Q: What does RPBE-D3//r2SCAN+rVV10 give for SiHCl3 adsorbed on bare rutile SnO2(110) (coverage 0.78 per nm², reacted: split into SiCl3 (on O) and H (on O), 1 Si-H bond opened) (remark: not checked against measurements; electrons probably enter the slab's conduction band, so it's sensitive to the cell and method; depends on the slab's thickness; other products may be lower)?
A: The reactive adsorption energy from the gas (negative if exothermic) is -3.17 eV.

Q: What does G0W0@ωB97X-D3(BJ)//ωB97X-D3(BJ) give for gaseous In(C5Me5)Me (name: methyl(pentamethylcyclopentadienyl)indium) (remark: not checked against measurements)?
A: The binding energy of occupied level 19 (counted from the highest, with levels of like energy grouped) is 21.4 eV, the binding energy of occupied level 20 (counted from the highest, with levels of like energy grouped) is 22.3 eV, the binding energy of occupied level 21 (counted from the highest, with levels of like energy grouped) is 22.8 eV, the binding energy of occupied level 22 (counted from the highest, with levels of like energy grouped) is 23.2 eV, the binding energy of occupied level 23 (counted from the highest, with levels of like energy grouped) is 23.4 eV and the binding energy of occupied level 24 (counted from the highest, with levels of like energy grouped) is 24.1 eV.

Q: What does RPBE on r2SCAN geometries give for vacancy-mediated Sc diffusion in tetragonal Al3 Ru2 (space group No. 139) (substitutional on the Al site, paired with V_Al) (remark: not checked against measurements; an upper bound; activation energies built on it missed their lab check)?
A: The migration barrier (within the (001) plane) is 1.14 eV, the upper bound on the migration barrier (in all three dimensions) is 3.35 eV and the top of the highest hop in which the guest moves (above the lowest guest-vacancy pair) is 0.61 eV.

Task: estimate the PBEsol result for the band of the antisymmetric deformation of CH3 bonded to Si (the higher in wavenumber of 2 such; one mode per cell) at the reacting site after the step SiMe3Cl → SiMe3* + Cl* on pristine (0001) facet of alpha-Al2O3 (computational cell 1.4 nm² in area) (remark: not checked against measurements; other bonds also changed, which the equation doesn't show; the product may have lower forms).
Answer: infrared intensity (per cell, field normal to the surface) 2.9 km/mol